## orthorhombic Ni5ZnAl2 [No. 65], neutral V_{Zn}, 32-atom simulation cell, with respect to the elemental phases
r²SCAN-L results
remark: doubtful: it includes the strain energy of another functional's geometry
defect formation enthalpy ΔHf: 1.8 eV

## monoclinic RbNaCuAs [No. 11], neutral Cu_{As}, 32-atom simulation cell, with respect to the elemental phases
MACE-MPA-0 (machine-learned potential) results
remark: doubtful: it relaxed to a cell whose proportions differ from the given one's by over 8%
defect formation enthalpy ΔHf: 2.8 eV

## cubic Ta3Rh [No. 223], neutral Ta_{Rh}, supercell of 32 atoms, under rhodium-rich conditions
DFT (PBEsol) results
defect formation enthalpy ΔHf: 1.8 eV

## MgCu6Si2 [P4/mmm], neutral Si vacancy, 36-atom cell, from the pure elements
MACE-MPA-0 (machine-learned potential) results
defect formation enthalpy ΔHf: 0.9 eV